Ca3PBr3 (Pm-3m, No. 221), [001] axis strained uniaxially by -0.5% by LDA -> lowest ω_opt(Γ) (< 0 if imaginary) 34.86 cm^-1
HgSnF6 (R-3), on the lattice of HgPbF6 by GGA-PBEsol (remark: without LO-TO splitting) -> highest-frequency Γ mode without LO–TO splitting 565 cm^-1
PdSbAs (Pmn2_1, No. 31) by r²SCAN+SOC -> computed electronic band gap 0.00 eV
LaInO3 (R-3c) by r²SCAN+D3(BJ) -> formation enthalpy -2.81 eV per atom
Zr6N (P-31m, No. 162) by HSE06 -> formation enthalpy -0.58 eV per atom
PdSe2Br6 (P-1, No. 2), at a pressure of 2 GPa by evGW@r²SCAN -> computed electronic band gap 2.29 eV
MgCu2In (P4/mmm, No. 123) by r²SCAN+SOC -> cell volume per atom 15.8 Å³ per atom
Mg3In2 (P-3m1, No. 164) by GGA-PBEsol (remark: doubtful) -> density of electronic states g(E) within roughly 0.2 eV on either side of the Fermi level 0.383 states/eV per atom
TaNb3VN5 (P3m1, No. 156) by TM -> cell volume per atom 10.4 Å³ per atom
ScCuSe2 (P-3m1, No. 164) by HSE06 -> formation enthalpy -1.29 eV per atom
InGa5Al2P8 (R3m, No. 160) by GGA-PBEsol (remark: doubtful) -> static εr 12.3
LaNiBi (F-43m, No. 216), shear strain of +2.4% between the [001] and [110] directions by HSE06 -> lowest ω_opt(Γ) (< 0 if imaginary) 108.2 cm^-1
YScAu2O6 (P2/m, No. 10) by SevenNet-0 (machine-learned potential) -> lowest ω_opt(Γ) (< 0 if imaginary) 62.60 cm^-1
Ti4GaSn (P-6m2, No. 187), biaxial ε∥ = -4.5%, (11-20) plane by HSE06 -> cell volume per atom 15.9 Å³ per atom
Ge3Ga3Sb3SeS2 (P31m, No. 157), [11-20] axis strained uniaxially by +2% by MACE-MPA-0+D3(BJ) (machine-learned potential) -> cell volume per atom 26.6 Å³ per atom
vacancy-ordered double perovskite Cs2SnBr6 (Fm-3m, No. 225) by optB88-vdW -> computed electronic band gap 0.95 eV
Ag3Zn (P6_3/mmc, No. 194) by HSE06 -> computed electronic band gap 0.00 eV
HfPt2In (P4/mmm) by SOGGA -> computed electronic band gap 0.00 eV
RbKLi2Se2 (P4mm, No. 99), biaxial ε∥ = +1.5%, (110) plane by MS1 -> energy relative to the unstrained structure 1.715 meV per atom, mean biaxial stress (tension positive) 0.726 GPa
Ti3Ru (Cmcm, No. 63) by r²SCAN -> density of electronic states g(E) within roughly 0.2 eV on either side of the Fermi level 0.893 states/eV per atom
Hf2Sn (P6_3/mmc, No. 194) by HSE06 -> cell volume per atom 21.4 Å³ per atom
HfSeTe (F-43m) by LDA -> cell volume per atom 26.5 Å³ per atom
SrCa2As2 (P-3m1, No. 164) by mBEEF -> average electron effective mass 0.77 m0
In2BiSbS2 (Cm, No. 8), [010] axis strained uniaxially by -3% by SevenNet-0+D3(BJ) (machine-learned potential) -> cell volume per atom 27.1 Å³ per atom